We ran PET-OMAD-S (machine-learned potential) on In$_5$P$_2$As$_2$Sb [Cm] (+1.6% [100] uniaxial strain, lateral dimensions fixed) and found that its energy relative to the unstrained structure is 2.256 meV/atom and its axial stress under uniaxial loading (tensile positive) is 1.564 GPa. We ran PET-MAD-S 1.6 (machine-learned potential) on FeB-type titanium monosilicide [Pnma] (biaxially strained by +0.8% in the (100) plane) and found that its energy relative to the unstrained structure is 1.700 meV/atom and its average of the two in-plane principal stresses (tension taken as positive) is 2.251 GPa. We ran PBEsol on KNaCu$_2$Se$_2$ [P-3m1] (biaxially strained by -2% in the (0001) plane) and found that its energy relative to the unstrained structure is 9.194 meV/atom and its average of the two in-plane principal stresses (tension taken as positive) is -3.568 GPa. We ran PBEsol on KNbO3 [Amm2] (+2.4% biaxial strain in the (001) plane) and found that its energy relative to the unstrained structure is 14.87 meV/atom and its average of the two in-plane principal stresses (tension taken as positive) is 7.424 GPa. When LiVCoAl [F-43m] (-1.2% biaxial strain in the (001) plane) is calculated with PBEsol, the energy relative to the unstrained structure is 2.988 meV/atom and the average of the two in-plane principal stresses (tension taken as positive) is -3.481 GPa. When Cu$_3$AsTe$_2$Se$_2$ [C2] (+3% [001] uniaxial strain, lateral dimensions fixed) is calculated with HSE06, the energy relative to the unstrained structure is 5.061 meV/atom and the axial stress under uniaxial loading (tensile positive) is 2.211 GPa. When ditantalum pentoxide [Cmmm] (biaxially strained by +2.4% in the (010) plane) is calculated with PBEsol, the energy relative to the unstrained structure is 24.51 meV/atom and the average of the two in-plane principal stresses (tension taken as positive) is 11.43 GPa. When wurtzite zinc monosulfide [P6$_3$mc] (-4.5% axial strain in the [1-100] direction) is calculated with PBEsol, the energy relative to the unstrained structure is 12.07 meV/atom and the axial stress under uniaxial loading (tensile positive) is -4.085 GPa.